Calculated properties

| formula | space group | experimental value | method | remark | E_f [eV/atom] |
|---|---|---|---|---|---|
| Sn3S5Se | Cm | - | LDA | doubtful: it includes the strain energy of another functional's geometry | -0.48 |
| MnPd4Pt | C2/m | - | BLYP | not the ground state; doubtful: it includes the strain energy of another functional's geometry | -0.14 |
| CaZn4Si3 | P4/mmm | - | r²SCAN | - | -0.17 |
| Ti2NbP | Cmcm | - | rev-vdW-DF2 | doubtful: it includes the strain energy of another functional's geometry | -0.84 |
| SrLaCu2As2 | P-3m1 | - | GGA-PBEsol | - | -0.89 |
| LiScTi2O6 | Pmc21 | - | N12 | doubtful: it includes the strain energy of another functional's geometry | -2.99 |
| Sr2LaMg3Pd6Hg3 | F222 | - | GGA-PBEsol | - | -0.56 |
| Sc2Ni2Zn | Immm | - | HSE | doubtful: it includes the strain energy of another functional's geometry | -0.51 |
| ZrTi3N4 | I4/mmm | - | HSE | doubtful: it includes the strain energy of another functional's geometry | -1.77 |
| CsRbInBiI6 | F-43m | - | LDA | - | -1.16 |
| BaAl2O4 | P6322 | BaAl2O4 (P63): formation enthalpy -2326 kJ/mol, or -3.444 eV/atom | WC | doubtful: it includes the strain energy of another functional's geometry | -3.05 |
| FeCo2Ni | P4mm | - | GGA-PBEsol | - | 0.00 |
| Cu3Ga8Ge4 | C2 | - | r²SCAN | - | 0.07 |
| Mg4TeS3 | Amm2 | - | GGA-PBEsol | - | -1.21 |
| Zn2Cr3O8 | C2/m | - | HSE | doubtful: it includes the strain energy of another functional's geometry | -1.76 |
| K2Au4AsPSe8 | P222 | - | LDA | doubtful: it includes the strain energy of another functional's geometry | -0.24 |